{"compound": "InAl4As2Sb3", "space_group": "Cm", "method": "r²SCAN", "formation energy from the elements [eV/atom]": -0.4}